DFT results

I* on Si-terminated PtSi(011) (lattice axes b < a < c) was studied in detailed balance with unit sticking on RPBE//rev-vdW-DF2 (remark: the same calculation in rev-vdW-DF2 missed its lab check on binding energies), where its lg(k_des/s⁻¹) at T = 200 °C equals -10.2, its lg(k_des/s⁻¹) at T = 300 °C equals -6.0 and its lg(k_des/s⁻¹) at T = 400 °C equals -3.1. Within r2SCAN, the Hᵢ-C_O associate in sapphire (alumina) (charge +3, atom: Al with 5 O at 1.79 to 1.92 Å and 1 H at 1.82 Å, 1.8 Å from the defect) is found to have a ground-state q_Bader(Al) of 2.50 e and a change in Al Bader charge relative to the perfect crystal of -0.01 e.